Computed values

r2SCAN meta-GGA run on Ba17Cr12SnS36 in P1, (1-11) slab (remark: may be polar) finished: E_surf = 0.63 J m-2